* tetragonal AuRh$_{4}$Ti$_{3}$ (P4/mmm): DFT (r2SCAN) DOS at the Fermi level (SOC included) 0.50 per eV per atom
* hexagonal Zn$_{3}$Ir$_{2}$Sr (P6/mmm): DFT (r2SCAN) DOS at the Fermi level (SOC included) 0.44 per eV per atom
* tetragonal SnAu$_{2}$MgSr (I$\bar{4}$m2): DFT (r2SCAN) DOS at the Fermi level (SOC included) 0.57 per eV per atom
* tetragonal Au$_{2}$Sc$_{5}$Sb (I4/mcm): DFT (r2SCAN) DOS at the Fermi level (SOC included) 0.90 per eV per atom
* monoclinic Al$_{3}$InPt$_{2}$Sc$_{2}$ (Cm): DFT (r2SCAN) DOS at the Fermi level (SOC included) 0.39 per eV per atom
* hexagonal ZnPtZr (P$\bar{6}$2m): DFT (r2SCAN) DOS at the Fermi level (SOC included) 0.53 per eV per atom, cohesive energy with SOC 4.97 eV atom⁻¹
* orthorhombic CrI$_{2}$F$_{2}$ (Cmmm): r2SCAN+U+rVV10 DOS at the Fermi level (SOC included) 0.19 per eV per atom
* orthorhombic CuPt$_{2}$Ba$_{2}$ (Immm): DFT (r2SCAN) DOS at the Fermi level (SOC included) 0.36 per eV per atom
* trigonal Np$_{2}$KI$_{6}$ (P$\bar{3}$1m): r2SCAN+rVV10 DOS at the Fermi level (SOC included) 0.72 per eV per atom
* V2MoPt (P4/mmm): DFT (r2SCAN) DOS at the Fermi level (SOC included) 0.91 per eV per atom
* tetragonal AuAg$_{3}$Ba (I4mm): DFT (r2SCAN) DOS at the Fermi level (SOC included) 0.30 per eV per atom
* SrIrPdGaSn (P4/nmm): DFT (r2SCAN) DOS at the Fermi level (SOC included) 0.53 per eV per atom